First-principles data

K₄OI₂ [I4/mmm, tetragonal]
functional: HSE06@PBE
calculated electronic band gap: 2.72 eV

YAlO₃ [I4/mcm, tetragonal]
functional: PBE0@PBE
calculated electronic band gap: 6.26 eV

Ga3P2As [Cc], on the lattice of In3P2As
functional: DFT (PBEsol)
calculated electronic band gap: 0.00 eV

rock-salt LiH, -1% uniaxial strain along [111]
functional: GW (G₀W₀@PBEsol)
calculated electronic band gap: 4.71 eV

TaNbO₅ [Pm, monoclinic]
functional: HSE06@PBE
calculated electronic band gap: 3.60 eV

ZrPtS₄ [C2/m, monoclinic]
functional: r²SCAN+rVV10
calculated electronic band gap: 0.59 eV

BaSrZrSnO₆ [F4̄3m, cubic], +2% biaxial strain in the (001) plane
functional: HSE06 hybrid DFT
calculated electronic band gap: 6.12 eV

wurtzite AlN [P63mc]
functional: B3LYP
calculated electronic band gap: 6.24 eV
experimental value: band gap 6.2 eV (adamantine, 300 K)

WMo [P2/m, monoclinic]
functional: DFT-LDA
calculated electronic band gap: 0.00 eV

tetragonal PbTiO₃, -1% biaxial strain in the (110) plane
functional: GW (G₀W₀@PBE)
calculated electronic band gap: 3.50 eV

Nb₂Mo₅ [Fmmm, orthorhombic], +2% uniaxial strain along [100]
functional: DFT (PBEsol)
calculated electronic band gap: 0.00 eV

BeO [P42/mnm]
functional: HSE06@PBE
calculated electronic band gap: 9.07 eV
experimental value: BeO (P63mc): band gap 10.6 eV